Co1 Hf1 Si2 Zr1 [C2/m, monoclinic] by DFT-PBEsol -> formation enthalpy -1.0 eV atom⁻¹
FeCo3Pt [P21/m], -0.75% biaxial strain in the (001) plane by DFT-HSE06 -> magnetic moment per atom 1.9 μB/atom
Co6 Fe5 In1 [Immm, orthorhombic], (001)-plane biaxial strain: -1.6% by BEEF-vdW -> DOS near EF (about ±0.4 eV) 0.786 states/eV per atom, spin polarization near EF -60.16 %, max. atomic spin moment ms 2.756 μB
K5AuAs2 [R-3m] by revM11 -> calculated VBM–CBM gap 5.4 eV
Al1 Cu1 F6 [P-3, trigonal], -2.4% (0001) biaxial strain, out-of-plane dimension fixed by DFT-PBEsol (remark: doubtful) -> calculated VBM–CBM gap 0.9 eV
Al1 Fe1 Mn2 V2 [Cmcm, orthorhombic], same cell size and shape as Nb2Mn2FeAl by DFT-PBEsol (remark: doubtful) -> mean distance to the closest neighbouring atom 2.479 Å, ⟨dNN⟩ (V site, 16-fold coordination) 2.861 Å
In1 N3 W1 [Pmc21, orthorhombic], +3% (001) biaxial strain, out-of-plane dimension fixed by DFT-PBEsol -> calculated VBM–CBM gap 0.9 eV
AlTe [Fm-3m] by DFT-PBEsol -> bulk modulus 60 GPa
Zr2O [P-3m1] by DFT-HSE06 -> atomic volume 16 Å³ per atom
WC-type ruthenium monoboride, -0.8% uniaxial deformation along [11-20] by DFT-r2SCAN -> DOS near EF (about ±0.2 eV) 0.257 states/eV per atom, avg. Fermi velocity vF 7.066 10⁵ m/s, total energy per atom referenced to zero strain 1.009 meV atom⁻¹, stress along the uniaxial loading direction (positive for tension) -3.981 GPa
Al1 As2 In1 [P3m1, trigonal], (11-20)-plane biaxial strain: -3% by DFT-HSE06 (remark: without LO-TO splitting) -> highest phonon wavenumber at q = 0 (without LO–TO splitting) 371 cm^-1
Cd4 Pb1 Te5 [R3m, rhombohedral] by DFT-r2SCAN -> calculated VBM–CBM gap 1.3 eV
Bi1 Gd4 S4 Sb1 [P4/mmm, tetragonal] by HISS -> DOS near EF (about ±0.2 eV) 0.264 states/eV per atom, spin polarization near EF 4.40 %, max. atomic spin moment ms 7.021 μB
Al4 Cu1 Ir3 [I4/mmm, tetragonal], ordering with I4/mmm symmetry, 42% of pairs unlike by SevenNet-0 (machine-learned potential) -> atomic volume 14 Å³ per atom
Cu6 Ni1 Pt1 [P4/mmm, tetragonal] by EAM (force field) -> bulk modulus 150 GPa
Ge5Si4C3 [Pm], +1.8% shear strain between [001] and [010] by rMS-RPBEl -> DOS near EF (about ±0.4 eV) 0.072 states/eV per atom
MgCdSi2As4 [Fmm2] by evGW@r2SCAN -> calculated VBM–CBM gap 0.6 eV
H6 Mg1 Sr2 [P-3m1, trigonal] by DFT-HSE06 -> calculated minimum direct energy gap 4.160 eV
NiS2 (nickel disulfide) [P-3m1, trigonal] by SevenNet-l3i5 (machine-learned potential) (remark: doubtful: it includes the strain energy of another functional's geometry) -> formation enthalpy -0.2 eV atom⁻¹ [lab value: NiS2 (Pa-3): formation enthalpy -130 kJ/mol]
CdZn4Se4Te [R3m] by DFT-r2SCAN (remark: doubtful: the gap is so narrow that the bands may be inverted) -> average electron effective mass 0.09 m0
As2 Ba1 Zr1 [P63/mmc, hexagonal], (10-10)-plane biaxial strain: +0.5% by DFT-r2SCAN -> atomic volume 27 Å³ per atom
AlB2-type CrB2 [P6/mmm], -0.5% uniaxial strain along [0001] by LAK -> magnetic moment per atom 0.0 μB/atom
Ge1 Pb4 Se4 Te1 [R3m, rhombohedral] by PET-OMAD-S (machine-learned potential) -> modulus of rigidity (Hill average) 22.09 GPa, isotropic Young's modulus in the Voigt–Reuss–Hill (VRH) scheme 57.15 GPa, νH 0.293, polycrystalline longitudinal sound velocity 3.072 km s⁻¹, S-wave velocity of the polycrystalline material 1.662 km s⁻¹, elastic-constant Debye temperature TD 182.0 K
S1 Se1 Si2 Y4 [R3m, rhombohedral] by SevenNet-0 (machine-learned potential) -> elastic constant C44 38.91 GPa, νH 0.333, polycrystalline longitudinal sound velocity 4.489 km s⁻¹, S-wave velocity of the polycrystalline material 2.248 km s⁻¹, elastic-constant Debye temperature TD 259.6 K